| compound | symmetry | theory | remark | ħω_p of the lowest plasmon (most conductive polarisation or polarisation average) [eV] |
|---|---|---|---|---|
| Hf2NbGe2 | P4/mbm | r2SCAN, for the best-conducting or the mean polarisation | above a zero of ε1 at 0.77 eV that is too damped to count | 18.79 |